orthorhombic YCoGa₂ (Cmmm) by r2SCAN => V_zz(Y) 3.79 ×10²¹ V/m², EFG asymmetry parameter η at the Y site 0.19, V_zz(Co) -5.27 ×10²¹ V/m², EFG asymmetry parameter η at the Co site 0.28, magnitude of the Co quadrupole coupling constant 53.6 MHz, highest ν_NQR(Co) 11.4 MHz
monoclinic TlCdVBr₆ (C2) by r²SCAN+U+rVV10 => V_zz(Tl) -2.99 ×10²¹ V/m², EFG asymmetry parameter η at the Tl site 0.43, V_zz(Cd) 1.56 ×10²¹ V/m², EFG asymmetry parameter η at the Cd site 0.69, V_zz(V) 6.31 ×10²¹ V/m², EFG asymmetry parameter η at the V site 0.88
tetragonal WPd₇ (I4/mmm) by r2SCAN => V_zz(W) -3.84 ×10²¹ V/m², EFG asymmetry parameter η at the W site 0.00
Cs2PbCrBr6 (I4/mmm) by r²SCAN+U+rVV10 => V_zz(Cs) -0.62 ×10²¹ V/m², EFG asymmetry parameter η at the Cs site 0.00, magnitude of the Cs quadrupole coupling constant 0.052 MHz, highest ν_NQR(Cs) 0.011 MHz, V_zz(Pb) 15.2 ×10²¹ V/m², EFG asymmetry parameter η at the Pb site 0.00